DFT results

formula, system, theory, Si-O Wiberg bond order (bond to the leaving group), intrinsic atomic orbital charge on the central Si [e], intrinsic atomic orbital charge on the leaving O [e]
Int-1 of uncatalysed aqueous hydrolysis of Si–O in the SiO2 model cluster Si(OSiH3)F2–OSiH3, "2 further explicit waters, in pure water, associative path; at this point: adduct", ωB97M-V/SMD//B3LYP-D4, 0.70, 1.97, -1.03
third transition state in the aqueous cleavage of the Si-O bond of Si(OH)3-OC2H5 (a cluster model of deposited SiO2) by HF, "3 further explicit waters, etchant at 1 mol/L, associative path; at this point: Si-O breaks", ωB97M-V/SMD//B3LYP-D4, 0.23, 1.95, -0.59